According to LC-ωPBE-D3(BJ)/SMD//B3LYP-D4, H₂O + Al(OH)₂(OAlF(OH)(H₂O))(H₂O) = AlF(OH)₂(H₂O) + Al(OH)₃(H₂O) (aqueous, left to right) (1 M in pure H2O, no dissociation, no explicit solvent waters) (remark: checked against only a few measurements) has a free energy of reaction ΔG_r (T = 25 °C) of 41.5 kJ mol⁻¹.
At the DFT-PBEsol level, an F interstitial at the Σ5 (310)/[001] symmetric tilt GB in CoSi₂ (fluorite structure) (1 solute atom per 0.89 nm²) (remark: not checked against measurements) shows a ground-state-site segregation energy from an interstitial site in bulk CoSi₂ (negative if energetically favourable) of -2.51 eV.